* Zn₂Cd₃SeTe₄ in Imm2, orthorhombic, (100)-oriented surface, 8.8 Å film: PET-MAD-S 1.6 (machine-learned potential) surface energy 0.29 J/m2
* CaLaZn in I4mm, (110) surface, 5.1 Å film: SevenNet-l3i5 (machine-learned potential) surface energy 0.41 J/m2
* USiS in P4/nmm, tetragonal, (100)-oriented surface, 7.4 Å film: SevenNet-0 (machine-learned potential) surface energy 1.10 J/m2
* CrMoWC₃ in P3m1, trigonal, (112̄0)-oriented surface, 7.1 Å film: r2SCAN meta-GGA surface energy 3.58 J/m2
* Mo₃Ti in Immm, orthorhombic, (010)-oriented surface, 8.8 Å film: EAM (force field) surface energy 1.95 J/m2
* AuRbSeS₂ in C2/c, monoclinic, (100)-oriented surface, 9.1 Å film: GGA-PBEsol (remark: doubtful: the cells may differ in a second way, such as a distortion that only some of them made, so their differences needn't come from the stated change) surface energy 0.21 J/m2
* Ru₂MgGe₂ in I4/mmm, tetragonal, (100)-oriented surface, 4.2 Å film: HSE06 hybrid DFT (remark: doubtful: it includes the strain energy of another functional's geometry) surface energy 1.81 J/m2
* Sn₂VNb₄ in R3̄m, rhombohedral, (0001)-oriented surface, 13.1 Å film: GGA-PBEsol surface energy 2.73 J/m2
* Cs₂TeCl₄Br₂ in I4/mmm, tetragonal, (100)-oriented surface, 7.5 Å film: PBEsol+D3(BJ) (remark: doubtful: it includes the strain energy of another functional's geometry) surface energy 0.21 J/m2
* SnTe₃ in P4/nmm, tetragonal, (001)-oriented surface, 12.9 Å film: DFT-LDA surface energy 0.23 J/m2
* HgCd₂Te₃ in Cc, monoclinic, (010)-oriented surface, 20.7 Å film: r2SCAN+D3(BJ) surface energy 0.32 J/m2
* VK₂Cl₃F in Immm, orthorhombic, (010)-oriented surface, 4.9 Å film: PBEsol+SOC (remark: not the ground state; doubtful: it includes the strain energy of another functional's geometry) surface energy 0.25 J/m2
* calcium monoaluminate in P2₁/m, monoclinic, (010)-oriented surface, 5.7 Å film: DFT-LDA (remark: doubtful: it includes the strain energy of another functional's geometry) surface energy 1.45 J/m2
* dipotassium nickel tetrafluoride in I4/mmm, tetragonal, (001)-oriented surface, 19.4 Å film: r2SCAN+rVV10 (remark: not the ground state) surface energy 0.30 J/m2
* BaSrAgBi in F-43m, (110) surface, 5.7 Å film: GAM (remark: doubtful: it includes the strain energy of another functional's geometry) surface energy 0.38 J/m2
* YNi2Al2 in I4/mmm, (100) surface, 6.0 Å film: r2SCAN meta-GGA surface energy 1.65 J/m2
* Ag9Cu in P4/m, (101) surface, 13.5 Å film: HSE06 hybrid DFT (remark: doubtful: it includes the strain energy of another functional's geometry) surface energy 0.96 J/m2
* Rh₃Ti in P6₃/mmc, hexagonal, (0001)-oriented surface, 10.8 Å film: GGA-PBEsol surface energy 2.40 J/m2
* Al₅CuNi₃Ir in P4mm, tetragonal, (110)-oriented surface, 8.2 Å film: r2SCAN+rVV10 surface energy 1.93 J/m2
* Sr5CaZn6 in Cmmm, (100) surface, 8.0 Å film: OFR2 (remark: doubtful: it includes the strain energy of another functional's geometry) surface energy 0.63 J/m2
* Al₂GaMg₂ in P2/m, monoclinic, (001)-oriented surface, 6.9 Å film: HSE06 hybrid DFT (remark: doubtful: it includes the strain energy of another functional's geometry) surface energy 0.79 J/m2
* D019 Ir₃W in P6₃/mmc, hexagonal, (101̄0)-oriented surface, 4.8 Å film: r2SCAN+D3(BJ)-ATM surface energy 3.36 J/m2
* Ag₄Au₅Ge in P4/mmm, tetragonal, (101)-oriented surface, 5.7 Å film: PET-OMat-S (machine-learned potential) surface energy 0.68 J/m2
* PtZn3 in I4/mmm, (100) surface, 9.3 Å film: DFT-LDA (remark: doubtful: it includes the strain energy of another functional's geometry) surface energy 1.67 J/m2
* SrMg2AuGa in I4mm, (100) surface, 8.9 Å film: r2SCAN+SOC surface energy 0.90 J/m2
* AlCuPtZr in F4̄3m, cubic, (110)-oriented surface, 6.7 Å film: GGA-PBEsol surface energy 1.76 J/m2
* SrLi₂Na₂P₂ in R3̄m, rhombohedral, (112̄0)-oriented surface, 11.1 Å film: rev-vdW-DF2 (remark: doubtful: it includes the strain energy of another functional's geometry) surface energy 0.77 J/m2
* MoTaHf₂Si₂ in Pmc2₁, orthorhombic, (010)-oriented surface, 16.5 Å film: r2SCAN+D3(BJ)-ATM+SOC (remark: doubtful: it includes the strain energy of another functional's geometry) surface energy 2.97 J/m2
* Ag4CuIn in P4/mmm, (110) surface, 4.2 Å film: optPBE-vdW (remark: doubtful: it includes the strain energy of another functional's geometry) surface energy 0.84 J/m2
* CuNiMg₂ in Fm3̄m, cubic, (110)-oriented surface, 4.3 Å film: EAM (force field) surface energy 0.51 J/m2
* 2H-copper aluminum dioxide in P6₃/mmc, hexagonal, (101̄0)-oriented surface, 4.9 Å film: PBEsol+U (remark: doubtful: it includes the strain energy of another functional's geometry) surface energy 1.23 J/m2
* Cd₂KRbAs₂ in P3̄m1, trigonal, (112̄0)-oriented surface, 9.0 Å film: r2SCAN+SOC (remark: doubtful: it includes the strain energy of another functional's geometry) surface energy 0.45 J/m2